Computed values

1. KAl(SO$_4$)$_2$ (potassium aluminum sulfate) in P$\bar{3}$: HSE06 calculated band gap 8.1 eV